## AsMgPd₂ (Pnma, No. 62), (001) facet, 14.0 Å thick layer
HSE results
remark: doubtful: it includes the strain energy of another functional's geometry
surface energy: 1.02 J m-2

## MnAgZn (P4/nmm), (110) surface, 7.9 Å film
PET-OMat-S (machine-learned potential) results
surface energy: 1.31 J m-2

## BrHSTl₂ (P2₁/m, No. 11), (100) facet, 18.0 Å thick layer
r²SCAN results
surface energy: 0.16 J m-2

## ordered Cd₀.₄Zn₀.₆Se (I4̄m2, No. 119), (100) facet, 8.2 Å thick layer
PET-MAD-S 1.6+D3(BJ) (machine-learned potential) results
surface energy: 0.52 J m-2

## SrV2O6 (C2/c), (001) surface, 11.2 Å film
PBEsol+U results
remark: doubtful: it includes the strain energy of another functional's geometry
surface energy: 0.52 J m-2

## As₄MoV (Cm, No. 8), (010) facet, 4.9 Å thick layer
HSE12s results
remark: doubtful: it includes the strain energy of another functional's geometry
surface energy: 1.61 J m-2

## Bi₃InTe₆ (Cmc2₁, No. 36), (010) facet, 7.6 Å thick layer
GGA-PBEsol results
surface energy: 0.25 J m-2

## TiV5 (Cmmm), (100) surface, 10.8 Å film
r²SCAN results
surface energy: 2.47 J m-2

## CaLaNiCu (Amm2), (110) surface, 7.1 Å film
r²SCAN results
surface energy: 0.82 J m-2

## OSc (R3̄m, No. 166), (112̄0) facet, 9.8 Å thick layer
GGA-PBEsol results
surface energy: 1.17 J m-2

## CoNi₄Pt₄ (I4/mmm, No. 139), (100) facet, 4.0 Å thick layer
r²SCAN results
surface energy: 2.19 J m-2

## BaPt4Al4 (I4/m), (100) surface, 8.7 Å film
r²SCAN+SOC results
surface energy: 1.31 J m-2

## Bi₂La₂PSc₂ (I4/mmm, No. 139), (100) facet, 7.3 Å thick layer
GGA-PBEsol results
surface energy: 0.89 J m-2

## Pd8SbP2 (C2/m), (100) surface, 7.1 Å film
PET-OMAD-S (machine-learned potential) results
surface energy: 1.19 J m-2

## GaIrV (P6̄2m, No. 189), (101̄0) facet, 12.4 Å thick layer
PET-OMat-S (machine-learned potential) results
surface energy: 2.10 J m-2

## S₄VZr (Pc, No. 7), (010) facet, 6.0 Å thick layer
SevenNet-l3i5 (machine-learned potential) results
surface energy: 0.18 J m-2